| Formula | System | Theory | Remark | Zn 1s binding energy shift without final-state effects, relative to the Zn average in the defect-free film [eV] | Defect-induced initial-state shift in the Zn 1s binding energy of the same atom [eV] |
|---|---|---|---|---|---|
| amorphous InGaZnO₄ | Zn atom (bonded to 4 O; to 5 O without the defect; 2.41 Å from the defect) at an O vacancy holding one H (charge +1; as H on metal; the missing O was bonded to 1 In, 1 Ga and 2 Zn; nearest metals Ga at 2.0 Å, Zn at 2.2 Å, Zn at 2.4 Å, In at 3.0 Å and Ga at 3.1 Å) | r2SCAN | not checked against measurements; a learned potential made the glass; without the cell's charged background, about 0.2 eV higher per unit of positive charge; with the core hole its sign may differ | -0.14 | 0.02 |